First-principles data

Within rVV10, a free-standing 2D crystal of ordered In0.25Ga0.75Se (space group Cm, monoclinic) (1-layer) (remark: doubtful) is found to have an E_vac − E_CBM of 4.56 eV.
A free-standing 2D crystal of ordered Hf0.5Ti0.5S2 was studied in mBEEF, where its E_vac − E_CBM equals 5.85 eV.
Within PBEsol, the (100) surface of ordered Sn0.8Ge0.2Te (space group I4, tetragonal) (14.7 Å thick layer) is found to have an E_vac − E_CBM of 3.89 eV.
The (110) surface of BaScCuTe3 (space group P21/m) (7.6 Å film) was studied in mBEEF, where its E_vac − E_CBM equals 3.08 eV.
The (100) surface of MgLaNO (space group Pca21, orthorhombic) (5.7 Å thick layer) was studied in r2SCAN, where its E_vac − E_CBM equals 1.49 eV.
The (010) surface of KAsF6 (space group C2/m) (11.5 Å film) was studied in HSE06, where its E_vac − E_CBM equals 2.88 eV.
Within r2SCAN+rVV10, the (100) surface of In2Ga3Sb5 (space group I-4m2) (6.7 Å film) is found to have an E_vac − E_CBM of 4.52 eV.
Within LDA, the (010) surface of Cs2AgNbS4 (space group Fddd, orthorhombic) (17.6 Å thick layer) is found to have an E_vac − E_CBM of 3.12 eV.
Within PBEsol, the (010) surface of Ge2Sb2SeTe4 (space group Cm, monoclinic) (5.9 Å thick layer) is found to have an E_vac − E_CBM of 3.86 eV.
Within r2SCAN, the (001) surface of NiTi2O5 (space group Cmcm, orthorhombic) (14.8 Å thick layer) is found to have an E_vac − E_CBM of 3.42 eV.
Within PBEsol, the (001) surface of Mg2GeO4 (space group Fddd) (13.5 Å film) is found to have an E_vac − E_CBM of 3.85 eV.
The (110) surface of Cs2NaFeCl6 double perovskite (space group Fm-3m) (14.5 Å film) was studied in r2SCAN, where its E_vac − E_CBM equals 5.48 eV.
A sheet of TiSn3S2Se6 (space group Cm) (1 layer) was studied in HSE06+D3, where its E_vac − E_CBM equals 5.65 eV.
Within GAM, the (100) surface of Ga2AlN2P (space group Imm2, orthorhombic) (8.5 Å thick layer) is found to have an E_vac − E_CBM of 3.65 eV.
Within r2SCAN, the (001) surface of V2TiO5 (space group Cmcm) (14.6 Å film) is found to have an E_vac − E_CBM of 3.59 eV.
The (0001) surface of rhombohedral NdOF (13.0 Å thick layer) was studied in PBEsol (remark: doubtful: the run may have ended in a false, metastable or unconverged electronic or spin state), where its E_vac − E_CBM equals 3.83 eV.